Calculated properties

According to DFT-PBEsol, the neutral selenium vacancy (V_Se) in SnPd₂Se₃ [P3̄, trigonal] (36-atom cell, from the pure elements) has a formation energy E_f of 1.55 eV.